Computed values

solid Al(C8H20N3)H2 (C8H20N3 has SMILES CN(C)CC[N-]CCN(C)C), molecular crystal, space group Pbcn, 4 formula units per primitive cell
functional: rev-vdW-DF2
mean r(Al–N): 2.071 Å
closest intermolecular H···H contact: 2.07 Å
closest intermolecular C···H contact: 2.83 Å
closest intermolecular C···C contact: 3.50 Å

solid Al2(C8H15N2)2(Me)4 (C8H15N2 has SMILES CC(C)(C)N=C1CCC[N-]1), crystal of discrete molecules packed in P21/c, 4 f.u. in the primitive cell
functional: rev-vdW-DF2
mean r(Al–N): 1.949 Å
mean r(Al–C): 1.994 Å
closest intermolecular C···H contact: 2.64 Å
closest intermolecular H···H contact: 2.18 Å
closest intermolecular C···C contact: 3.57 Å

solid Al(iPr-guan)(NMe2)2, crystal of discrete molecules packed in P21/c, 4 f.u. in the primitive cell
functional: rev-vdW-DF2
mean r(Al–N): 1.875 Å
closest intermolecular H···H contact: 2.27 Å
closest intermolecular C···H contact: 2.85 Å
closest intermolecular C···C contact: 3.49 Å

solid Al(C12H28NSi2)2(Me) (C12H28NSi2 has SMILES CC(C)(C)C(=C[Si](C)(C)C)[N-][Si](C)(C)C), molecular crystal, space group P21/c, 4 formula units per primitive cell
functional: rev-vdW-DF2
mean r(Al–N): 1.928 Å
mean r(Al–C): 2.139 Å
closest intermolecular H···H contact: 2.08 Å
closest intermolecular C···H contact: 2.83 Å
closest intermolecular Si···H contact: 3.41 Å

solid Al6(C3H7N)6H6 (C3H7N has SMILES CC(C)[N-2]), crystal of discrete molecules packed in P-1, 4 f.u. in the primitive cell
functional: rev-vdW-DF2
mean r(Al–N): 1.930 Å
mean bridged Al-Al distance: 2.708 Å
closest intermolecular H···H contact: 2.15 Å
closest intermolecular C···H contact: 2.90 Å
closest intermolecular C···C contact: 3.55 Å